DFT results

## initially clean Mo(110) with 3.6 H atoms added per nm², recoil ejection of H from the surface, kick along the outward normal to the H atom, which has 3 H-Mo bonds to the surface and is outermost, 0.84 nm² cell at 0 K
r²SCAN+rVV10 on r²SCAN geometries results
remark: the same calculation in r2SCAN missed its lab check on differences between elements' cohesive energies
vertical dissociation energy for removing a neutral hydrogen atom at fixed geometry: 3.24 eV

## rearranged form of fluorinated monoclinic HfO2(-111), with F, then modified (O replaced by 2 F: 1.5 per nm²), recoil ejection of HfF5 from the surface, kick along the outward normal to the group HfF5 as a whole with ligands that it shared with its neighbours, which has 2 Hf-O, 1 Hf-F and 5 F-Hf bonds to the surface and whose Hf lies 3.77 Å below the highest atom, 1.31 nm² cell at 0 K
r²SCAN+rVV10 on r²SCAN geometries results
remark: not checked against measurements
energy to remove a neutral HfF5 fragment to infinity without any relaxation: 15.94 eV

## initially bare cubic TaN(100), then modified (N replaced by O: 7.8 per nm²), recoil ejection of O from the surface, kick along the outward normal to the O atom, which has 2 O-Ta bonds to the surface and is outermost, 0.77 nm² cell at 0 K
PBEsol on r²SCAN geometries results
remark: not checked against measurements
vertical dissociation energy for removing a neutral oxygen atom at fixed geometry: 9.12 eV

## initially clean Al(110) with 1.1 F atoms added per nm², recoil ejection of F from the surface, kick along the outward normal to the F atom, which has 1 F-Al bond to the surface and is outermost, 0.90 nm² cell at 0 K
DFT-r2SCAN results
remark: this method missed its lab check on differences between elements' cohesive energies
vertical dissociation energy for removing a neutral fluorine atom at fixed geometry: 5.51 eV

## initially bare TiN(100), with N replaced by 3 F at 1.4 per nm², recoil ejection of F from the surface, kick along the outward normal to the F atom, which has 5 F-Ti bonds to the surface and lies 2.01 Å below the highest atom, 0.71 nm² cell at 0 K
PBEsol on r²SCAN geometries results
remark: not checked against measurements
vertical dissociation energy for removing a neutral fluorine atom at fixed geometry: 5.93 eV

## NH2,H-passivated AlN(10-10) (1 NH2 per outermost Al, 1 H per outermost N), recoil ejection of NH from the surface, kick along the outward normal to the group NH as a whole, which has 3 N-Al bonds to the surface and whose N lies 2.61 Å below the highest atom, 0.93 nm² cell at 0 K
r²SCAN+rVV10 on r²SCAN geometries results
remark: not checked against measurements
energy to remove a neutral NH fragment to infinity without any relaxation: 8.02 eV

## Si(111) with one H on every top Si atom and 5.2 per nm² of further H added, recoil ejection of H from the surface, kick along the outward normal to the H atom, which has 1 H-Si bond to the surface and is outermost, 1.15 nm² cell at 0 K
DFT-r2SCAN results
remark: this method missed its lab check on differences between elements' cohesive energies
vertical dissociation energy for removing a neutral hydrogen atom at fixed geometry: 3.82 eV

## amorphous InGaZnO4 loaded with 3.4 nm⁻² HF, starting from the bare surface, recoil ejection of InF from the surface, kick along the outward normal to the group InF as a whole, which has 4 In-O bonds to the surface and whose In lies 1.92 Å below the highest atom, 1.16 nm² cell at 0 K
RPBE on r²SCAN geometries results
remark: not checked against measurements; a learned potential made the glass
energy to remove a neutral InF fragment to infinity without any relaxation: 5.97 eV